Calculated properties

HSE06 ΔSCF on r²SCAN geometries gives a Ga atom (with a share of the trapped electrons; neighbours O at 1.88, 1.93 and 1.95 Å; nearest metal Zn at 2.55 Å; 1.63 Å from the defect) at an O vacancy (charge 0; the missing O was bonded to 1 In, 1 Ga and 2 Zn; nearest metals Ga at 1.6 Å, Zn at 1.8 Å, In at 2.2 Å, Zn at 2.6 Å and Ga at 3.5 Å) in InGaZnO₄ in a low-density amorphous state at 5.53 g/cm³ (remark: not checked against measurements; a learned potential made the glass) a Ga 2p binding energy relative to the average for gallium in the defect-free film of -0.54 eV.